Calculated properties

| crystal | case | functional | remark | result |
|---|---|---|---|---|
| aqueous cleavage of the Si-C bond of SiH-CH2 at a corner of the cage Si4(CH2)6, whose other corners bear H (a cluster model of SiC) by water | +3 explicit H2O, pure H2O, associative | ωB97M-V/SMD//B3LYP-D4 | this method missed its lab check | Gibbs energy barrier at 25 °C (largest rise from the reactants or any minimum reached first) 218.3 kJ/mol; log10 of the Eyring rate per bond in s⁻¹ (25 °C, in pure water) -25.4 |
| Ge–O bond breaking by HF(aq) in the oxide of SiGe modeled as a Ge(OH)3-OSiH3 cluster | microsolvated by 4 extra waters, 1 mol/L etchant, associative route, not the most favorable path found | PBE0-D3(BJ)/SMD//B3LYP-D4 | this method missed its lab check | Gibbs energy barrier at 25 °C (largest rise from the reactants or any minimum reached first) 39.1 kJ/mol |
| aqueous-phase H2O2/NH3 oxidation of the Si–Si bond in a SiH2(SiH3)-SiH3 cluster representing silicon | alternative pathway (not the lowest found), stepwise oxidation, +3 explicit H2O, 1 M etchant preassociated | DLPNO-CCSD(T)/CBS//B3LYP-D4 plus ωB97M-V/SMD solvation | this method missed its lab check; rough, as a constrained structure stands in for a saddle | Gibbs energy barrier at 25 °C (largest rise from the reactants or any minimum reached first) 82.8 kJ/mol |
| neutral V–O bond hydrolysis in VO(OH)2–OVO(OH)2 (V2O5 cluster model) in water | 3 extra explicit H2O, pure water, hydrolysis reaction | LC-ωPBE-D3(BJ)/SMD//B3LYP-D4 | this method missed its lab check; the metal has fewer neighbors than in many solids, so may react far more easily than its film; the metal may hold too few waters; ωB97M-V's barriers on metals are below measured ones; forms with a further bridge, which can be much lower, were left out | Gibbs energy barrier at 25 °C (largest rise from the reactants or any minimum reached first) 46.1 kJ/mol; log10 of the Eyring rate per bond in s⁻¹ (25 °C, in pure water) 4.7 |